Calculated properties

With rev-vdW-DF2, we obtain for the reaction MoO2(CH3)I* + H* → MoO2I* + CH4* on Mo(110) (remark: the saddle is only one stage's, and another may be higher; DFT didn't follow the whole path) a Mo-C bond length in the transition state (breaking bond) of 2.23 Å, a C–H distance in the transition state, forming bond of 1.50 Å, a ν_imag of the transition state (magnitude, slab frozen) of 883 cm-1, a net adsorbate charge at the transition state from Bader analysis of -2.08 e and an E_ZPE(TS) − E_ZPE(IS) of -0.01 eV.